DFT results

Q: What does r²SCAN ΔSCF on r²SCAN+rVV10 geometries give for a surface Zn atom (bonded to 3 O, and to C of the adsorbate; 1.0 Å below the adsorbate-free surface's top heavy atom) beside reacted GaEt3 (split into C4H10Ga (on O) and C2H5 (on Zn)) on hydroxylated (0001) slab of wurtzite ZnO (bridging OH: 5.6 nm⁻²) (coverage 0.92 per nm²) (remark: its lab check passed, but had no case like this; the slab has an unscreened polarization field; the slab's own field lowers the top's lines by roughly 0.2 eV against the substrate's; its calibration, in a metal, may not carry over; other products may be lower)?
A: The Zn 2p3/2 binding energy (referenced to the vacuum level of the adsorbate-free surface, calibrated to one measured line) is 1023.94 eV.